{"compound": "Mo-Ag compound Mo3Ag", "space_group": "Cmmm", "method": "WC", "formation energy per atom [eV/atom]": 0.24}